{"compound": "SrHg2InBi", "space_group": "C2/m", "method": "vdW-DF", "remark": "doubtful", "density of states within about 0.2 eV of the Fermi level [states/eV per atom]": 0.228}
{"compound": "Rb₃AlF₆", "space_group": "I4/mmm", "method": "vdW-DF-cx", "formation energy [eV per atom]": -3.39}